First-principles data

Compound & Symmetry & Case & Functional & Remark & Result \\
\hline
ordered AlP$_{0.5}$As$_{0.5}$ & P3m1 & - & r2SCAN meta-GGA & - & volume 22 A^3/atom \\
Ti$_{2}$ZrS$_{6}$ & - & 2D slab & r2SCAN+rVV10 & doubtful & electron band mass 0.51 m_0 \\
PbSi$_{5}$Ge$_{6}$ & P3m1 & -2% [0001] uniaxial strain & DFT (PBE) & - & density of electronic states g(E) within roughly 0.4 eV on either side of the Fermi level 0.106 states/eV per atom; E$_{strain}$ 3.020 meV atom⁻¹; applied uniaxial stress (σ > 0 for tension) -1.990 GPa \\
ilmenite zinc tin trioxide & - & - & DFT (PBEsol) & - & total-energy difference E − E_C2/m -18.04 meV atom⁻¹ \\
lanthanum yttriate (LaYO$_{3}$) & P3m1 & (10$\bar{1}$0) in-plane biaxial strain of -1% & DFT (PBE) & - & E$_{strain}$ 0.842 meV atom⁻¹; mean biaxial stress (tension positive) -0.833 GPa \\
epsilon-hafnium(II) hydride & - & - & rev-vdW-DF2 & - & density of electronic states g(E) within roughly 0.2 eV on either side of the Fermi level 0.174 states/eV per atom; average v$_{F}$ 4.974 10⁵ m/s \\
Co$_{6}$TiAgC$_{2}$ & P4/mmm & - & DFT (PBEsol) & - & bulk modulus B 249 GPa \\
ordered GeHf$_{0.5}$Zr$_{0.5}$O$_{3}$ & P4/mmm & - & DFT (PBE) & doubtful & hole effective mass (harmonic mean over directions) 1.640 m_0 \\